DFT results

Formula  Method  Result
RbLaS₂(101̄1) [R3̄m]/Bi₂O₂Se(103) [I4/mmm] heterointerface  r2SCAN+rVV10 with HSE06 band edges  hole barrier from RbLaS₂ into Bi₂O₂Se -0.63 eV
ScAlN₂(100) [Pmc2₁] [wurtzite (11-20)]/HgCdTe₂(100) [P4̄m2] [zincblende (110)] heterointerface  r2SCAN+rVV10 with HSE06 band edges  hole barrier from ScAlN₂ into HgCdTe₂ -0.65 eV; electron barrier from HgCdTe₂ into ScAlN₂ 3.12 eV